crystal	space group	case	functional	remark	result
Fe-Rh-Ir compound FeRh6Ir	P4/mmm	recoil-free γ-ray resonance absorption by iridium-193	r²SCAN	-	quadrupole splitting ΔEQ of Ir 0.89 mm/s; principal component of the electric field gradient at the iridium site 5.74 ×10²¹ V/m²; EFG asymmetry parameter η at the Ir site 0.00
Ti-W-Mn compound Ti2W2Mn	I4/mmm	-	r2SCAN + SOC	-	orbital moment of Ti for c-axis magnetisation -0.023 μB; orbital moment of W for c-axis magnetisation 0.007 μB; Ti orbital magnetic moment (spin quantization axis along a) -0.030 μB; W orbital magnetic moment (spin quantization axis along a) -0.001 μB
ordered Ta0.5Nb0.5Ir	P4/mmm	recoil-free γ-ray resonance absorption by iridium-193	r²SCAN	-	quadrupole splitting ΔEQ of Ir 0.63 mm/s; principal component of the electric field gradient at the iridium site 4.07 ×10²¹ V/m²; EFG asymmetry parameter η at the Ir site 0.12
Mg-Ir-In compound Mg2Ir2In	Immm	recoil-free γ-ray resonance absorption by iridium-193	r²SCAN	-	quadrupole splitting ΔEQ of Ir -4.41 mm/s; principal component of the electric field gradient at the iridium site -28.1 ×10²¹ V/m²; EFG asymmetry parameter η at the Ir site 0.32
As8Te9	R-3m	mobile holes (h⁺)	HSE06 + SOC	-	thermopower S with 1e+19 carriers/cm³ at 900 K -36 uV/K
Co2RhIrSe8 (cobalt rhodium iridium selenide)	P2/m	-	r²SCAN	-	T_Curie 131 K; T_MFA 183 K; Curie–Weiss temperature 183 K
MoIrPt2	Pmm2	-	r²SCAN	-	EFG asymmetry parameter η at the Mo site 0.47; principal component of the electric field gradient at the iridium site -3.26 ×10²¹ V/m²; EFG asymmetry parameter η at the Ir site 0.04
Fe-Ir-Al compound FeIr2Al4	R-3m	recoil-free γ-ray resonance absorption by iridium-193	r²SCAN	-	quadrupole splitting ΔEQ of Ir 0.68 mm/s; principal component of the electric field gradient at the iridium site 4.39 ×10²¹ V/m²; EFG asymmetry parameter η at the Ir site 0.00
TlCaFe2Br8 (thallium calcium iron bromide)	P1	-	HSE	-	calculated direct band gap 1.55 eV; calculated electronic band gap Eg with SOC included 1.52 eV
YBiO3 (yttrium bismuth oxide)	Pnma	bismuth-on-yttrium antisite defect, in the growth that favours it most	r2SCAN with HSE06 band edges	further charges may be stable	formation energy in the +1 charge state with the Fermi level at the valence band maximum -0.14 eV
CaAc2IrO6 (calcium actinium iridium oxide)	P2_1/c	-	r²SCAN	-	principal component of the electric field gradient at the iridium site -31.6 ×10²¹ V/m²; EFG asymmetry parameter η at the Ir site 0.73; Ir NQCC (absolute value) 623 MHz; maximum iridium nuclear quadrupole resonance (NQR) frequency 338 MHz
Ba4In2O (barium indium oxide)	P-1	-	r²SCAN	-	enthalpy of formation -1.14 eV per atom
n = 2 Ruddlesden–Popper Ti2Sr3O7	-	vanadium on the titanium site, in the growth that favours it most	r2SCAN with HSE06 band edges	-	formation energy in the +1 charge state with the Fermi level at the valence band maximum -2.34 eV; formation energy in the 0 charge state with the Fermi level at the valence band maximum -0.02 eV
Ag-Au compound Ag6Au	R-3m	recoil-free γ-ray resonance absorption by gold-197	r²SCAN	-	quadrupole splitting ΔEQ of Au -0.05 mm/s
orthorhombic Ca2Si	Pnma	interstitial H	HSE	-	(1+/1−) charge transition level above the VBM 0.32 eV; (1+/1−) charge transition level below the CBM 0.39 eV
TlPd3O4 (thallium palladium oxide)	Fm-3m	-	GW (G₀W₀@r2SCAN)	-	calculated direct band gap 2.29 eV; calculated electronic band gap Eg with SOC included 1.78 eV; calculated direct band gap with SOC 1.78 eV